According to r2SCAN+rVV10 on r2SCAN geometries, the recoil ejection of S from the surface of S-modified Cu(111) (6.1 S nm⁻² added to the bare surface) (outward normal impulse on an outermost sulfur atom bound to the surface via 3 copper neighbors, 0.66 nm² simulation cell at 0 K) (remark: the same calculation in r2SCAN missed its lab check on differences between elements' cohesive energies) has a vertical dissociation energy for removing a neutral sulfur atom at fixed geometry of 4.54 eV.
According to RPBE on r2SCAN geometries, the recoil ejection of SiF2(OH) from the surface of reconstructed amorphous SiO2 surface with free OH, with 5.5 HF/nm² added (recoil group: whole SiF2(OH), direction: outward normal, surface attachment: 1 Si-O bond, depth of group's Si below highest atom: 1.40 Å, cell: 1.45 nm², temperature: 0 K) (remark: not checked against measurements; a learned potential made the glass) has a rigid separation energy of neutral SiF2(OH) from the surface (no atoms relaxed) of 6.52 eV.
According to PBEsol on r2SCAN geometries, the recoil ejection of O from the surface of O-modified Ru(10-10) (8.7 O nm⁻² added to the bare surface) (outward normal impulse on an outermost oxygen atom bound to the surface via 3 ruthenium neighbors, 0.92 nm² simulation cell at 0 K) (remark: the same calculation in r2SCAN missed its lab check on differences between elements' cohesive energies) has a vertical dissociation energy for removing a neutral oxygen atom at fixed geometry of 6.15 eV.
At the PBEsol on r2SCAN geometries level, the recoil ejection of H from the surface of Si0.5Ge0.5(100)(2×1) with one H at each end of every dimer, after taking up 1.6 × 10¹⁴ HCl/cm² (PKA: H with 1 H–Ge bond to the surface, depth from topmost atom: 0.49 Å, direction: outward normal, cell: 1.22 nm², temperature: 0 K) (remark: not checked against measurements) shows a vertical dissociation energy for removing a neutral hydrogen atom at fixed geometry of 3.16 eV.
At the r2SCAN meta-GGA level, the recoil ejection of Br from the surface of bare amorphous HfO2 plus 7.5 HBr/nm² (kick along the outward normal to the Br atom, which has no covalent bonds to the surface and lies 2.23 Å below the highest atom, 1.19 nm² cell at 0 K) (remark: not checked against measurements; it's an ion on the surface but leaves neutral, so this includes moving an electron; a learned potential made the glass) shows a vertical dissociation energy for removing a neutral bromine atom at fixed geometry of 5.05 eV.
According to r2SCAN meta-GGA, the recoil ejection of H from the surface of Si(110):H (one H per top Si atom) plus 6.4 nm⁻² of extra H (outermost H atom with 1 H-Si bond to the surface, recoil along the outward surface normal, 1.25 nm² cell, 0 K) (remark: this method missed its lab check on differences between elements' cohesive energies) has a vertical dissociation energy for removing a neutral hydrogen atom at fixed geometry of 3.82 eV.
At the r2SCAN+rVV10 on r2SCAN geometries level, the recoil ejection of AlBr from the surface of Br-modified Al(110) (4.4 Br nm⁻² added to the bare surface) (kick along the outward normal to the group AlBr as a whole with ligands that it shared with its neighbours, which has 7 Al-Al and 1 Br-Al bonds to the surface and whose Al lies 2.40 Å below the highest atom, 0.90 nm² cell at 0 K) (remark: the same calculation in r2SCAN missed its lab check on differences between elements' cohesive energies) shows a rigid separation energy of neutral AlBr from the surface (no atoms relaxed) of 2.96 eV.
At the RPBE on r2SCAN geometries level, the recoil ejection of SO2 from the surface of monolayer MoS2 decorated with O at 11.5 per nm² (whole SO2 group kicked along the outward surface normal, 2 S–O bonds to the surface, group's S atom 3.55 Å below the topmost atom, 1.40 nm² cell, 0 K) (remark: not checked against measurements) shows a rigid separation energy of neutral SO2 from the surface (no atoms relaxed) of 3.22 eV.
At the PBEsol on r2SCAN geometries level, the recoil ejection of F from the surface of initially bare diamond(100), with symmetric dimers (2×1), then modified (added F: 7.9 per nm²) (outermost F atom with 1 F-C bond to the surface, recoil along the outward surface normal, 1.01 nm² cell, 0 K) (remark: the same calculation in r2SCAN missed its lab check on differences between elements' cohesive energies) shows a vertical dissociation energy for removing a neutral fluorine atom at fixed geometry of 5.68 eV.
According to r2SCAN meta-GGA, the recoil ejection of Ti from the surface of TiN(100) in which 5.6 N per nm² have been replaced by O, from an initially bare slab (Ti kicked along the outward surface normal, bonded by 3 Ti-N and 2 Ti-O bonds, 0.27 Å beneath the topmost atom, 0.71 nm² supercell, T = 0 K) (remark: not checked against measurements; the free atom's calculated spin isn't the real one's) has a vertical dissociation energy for removing a neutral titanium atom at fixed geometry of 7.81 eV.
According to r2SCAN meta-GGA, the recoil ejection of F from the surface of p(2×2)-reconstructed Ge(100) slab (initially adsorbate-free, tilted dimers) with F added at a surface density of 4.7 nm⁻² (outermost F atom with 1 F-Ge bond to the surface, recoil along the outward surface normal, 1.28 nm² cell, 0 K) (remark: this method missed its lab check on differences between elements' cohesive energies) has a vertical dissociation energy for removing a neutral fluorine atom at fixed geometry of 4.70 eV.
At the PBEsol on r2SCAN geometries level, the recoil ejection of Ti from the surface of fluorinated anatase TiO2(001), with 4.7 terminal F per nm² (Ti atom 1.67 Å below the topmost atom, with 5 Ti-O bonds to the surface, recoil along the outward surface normal, 1.28 nm² cell, 0 K) (remark: not checked against measurements; the free atom's calculated spin isn't the real one's) shows a vertical dissociation energy for removing a neutral titanium atom at fixed geometry of 22.42 eV.
According to r2SCAN+rVV10 on r2SCAN geometries, the recoil ejection of Mo from the surface of N-modified Mo(100) (7.6 N nm⁻² added to the bare surface) (kick along the outward normal to Mo, 9 Mo-Mo and 4 Mo-N bonds to the surface, 0.35 Å below the highest atom, 0.79 nm² cell at 0 K) (remark: the same calculation in r2SCAN missed its lab check on differences between elements' cohesive energies) has a vertical dissociation energy for removing a neutral molybdenum atom at fixed geometry of 7.93 eV.
At the HSE06 on r2SCAN geometries level, the recoil ejection of Br from the surface of initially bare amorphous InGaZnO4, then modified (added HBr: 1.7 per nm²) (kick along the outward normal to the Br atom, which has 1 Br-Ga bond to the surface and lies 0.52 Å below the highest atom, 1.16 nm² cell at 0 K) (remark: not checked against measurements; a learned potential made the glass) shows a vertical dissociation energy for removing a neutral bromine atom at fixed geometry of 3.92 eV.
According to r2SCAN+rVV10 on r2SCAN geometries, the recoil ejection of O from the surface of initially bare cubic TaN(100), then modified (added O: 5.2 per nm²) (outward normal impulse on an outermost oxygen atom bound to the surface via 2 tantalum neighbors, 0.77 nm² simulation cell at 0 K) (remark: not checked against measurements; r2SCAN probably overstates the slab's magnetism) has a vertical dissociation energy for removing a neutral oxygen atom at fixed geometry of 8.12 eV.
According to r2SCAN+rVV10 on r2SCAN geometries, the recoil ejection of O from the surface of monoclinic-phase WO3(001) without adsorbates (outermost O atom with 1 O-W bond to the surface, recoil along the outward surface normal, 1.08 nm² cell, 0 K) (remark: not checked against measurements) has a vertical dissociation energy for removing a neutral oxygen atom at fixed geometry of 7.89 eV.
At the HSE06 on r2SCAN geometries level, the recoil ejection of O from the surface of bare α-Al2O3(1-102) (kick along the outward normal to the O atom, which has 4 O-Al bonds to the surface and lies 0.92 Å below the highest atom, 1.22 nm² cell at 0 K) (remark: not checked against measurements) shows a vertical dissociation energy for removing a neutral oxygen atom at fixed geometry of 9.63 eV.
According to RPBE on r2SCAN geometries, the recoil ejection of O from the surface of bare rutile SnO2(110) (kick 50° from the outward normal at a random open azimuth to the O atom, which has 2 O-Sn bonds to the surface and is outermost, 1.29 nm² cell at 0 K) (remark: not checked against measurements; not converged with the k-mesh) has a vertical dissociation energy for removing a neutral oxygen atom at fixed geometry of 4.88 eV.
At the r2SCAN meta-GGA level, the recoil ejection of Mg from the surface of initially bare MgO(100), then modified (O replaced by 2 F: 5.7 per nm²) (kick along the outward normal to the Mg atom, which has 1 Mg-O and 4 Mg-F bonds to the surface and lies 0.16 Å below the highest atom, 1.41 nm² cell at 0 K) (remark: not checked against measurements) shows a vertical dissociation energy for removing a neutral magnesium atom at fixed geometry of 11.97 eV.
At the r2SCAN meta-GGA level, the recoil ejection of SiCl2 from the surface of reconstructed NH2- and NH-terminated amorphous Si3N4 surface with 6.9 HCl/nm² added (whole SiCl2 group kicked along the outward surface normal, 2 Si–N bonds to the surface, group's Si atom 4.09 Å below the topmost atom, 1.16 nm² cell, 0 K) (remark: not checked against measurements; a learned potential made the glass) shows a rigid separation energy of neutral SiCl2 from the surface (no atoms relaxed) of 8.35 eV.